| Compound | Space group | System | Method | Calculated energy gap [eV] | observed |
|---|---|---|---|---|---|
| YLa | P-3m1, No. 164 | - | LDA (VWN) | 0.0 | YLa (phase not stated): band gap = 0 eV (a metal, no gap) |
| InGa<sub>2</sub>Al | P4/mmm, No. 123 | - | GGA-PBEsol | 0.0 | - |
| Zr<sub>3</sub>Rh | Pm-3n, No. 223 | - | r2SCAN meta-GGA | 0.0 | Zr3Rh (phase not stated): band gap = 0 eV (a metal, no gap) |
| CdSn<sub>2</sub>O<sub>2</sub>Br<sub>2</sub> | C2/m, No. 12 | - | DFT-LDA | 1.8 | - |
| CuMg<sub>2</sub>AlS<sub>4</sub> | I-4, No. 82 | - | B3PW91 | 3.8 | - |
| Cd2Zn4SeTe5 | P3m1 | - | HSE06 hybrid DFT | 1.2 | - |
| ScAlN<sub>2</sub> | C2/m, No. 12 | - | HISS | 3.3 | - |
| BN (boron nitride) | Fmm2, No. 42 | +6.75% shear, axes [001] and [100] | GFN1-xTB (tight binding) | 3.8 | unstrained BN (hexagonal, P63/mmc): band gap = 5.96 eV (indirect) |